Simulation summary

DFT-r2SCAN gives monoclinic copper palladium telluride CuPd₂Te₄ (C2/m, monoclinic) a Cu 3d PDOS per atom integrated over occupied states of 9.7, a DOS-weighted average of E − EF over occupied Cu 3d states of -3.06 eV, a Pd 4d PDOS per atom integrated over occupied states of 9.2, a DOS-weighted average of E − EF over occupied Pd 4d states of -3.64 eV, a Te 5s PDOS per atom integrated over occupied states of 1.9 and a DOS-weighted average of E − EF over occupied Te 5s states of -11.78 eV.

DFT-r2SCAN predicts that Hf3Co2Pd (P4/mmm) has a formation energy from the elements of -0.47 eV atom⁻¹.

DFT-r2SCAN gives ZnGa8Al2 (P4/mmm) an average Bader charge of Zn of -0.05 e, an average Bader charge of Ga of -0.17 e and an average Bader charge of Al of 0.70 e.

DFT-r2SCAN predicts that U3Al2Si3 (I4cm) has an average Bader charge of U of 1.19 e, an average Bader charge of Al of 0.72 e and an average Bader charge of Si of -1.67 e.

DFT-r2SCAN gives orthorhombic YNiCu₂Zn intermetallic (Imm2, orthorhombic) a L* value of 82, a redness (a*) of 0.00, a b* coordinate in CIELAB colour space of 3 and a C* of 3.

r2SCAN+rVV10 gives CsRb(NH2)2 (Pm) a m*h,a of 1.3 m_e, an effective hole mass parallel to b of 2.5 m_e and an effective hole mass along the ab-plane normal of 19 m_e.

DFT-HSE06 predicts that rhombohedral Cu₃VSeS₃ (R3m, rhombohedral) has a calculated E_gap of 1.91 eV.

DFT-r2SCAN gives orthorhombic LaCm₃O₄Cl₄ (Amm2, orthorhombic) a La 5d PDOS per atom integrated over occupied states of 1.2, a centroid of the occupied La 5d PDOS (E_VBM = 0) of -2.89 eV, a La 4f PDOS per atom integrated over occupied states of 0.2, a centroid of the occupied La 4f PDOS (E_VBM = 0) of -1.90 eV, a Cm 6d PDOS per atom integrated over occupied states of 1.2 and an ε_6d − E_VBM (Cm, occupied states) of -2.89 eV.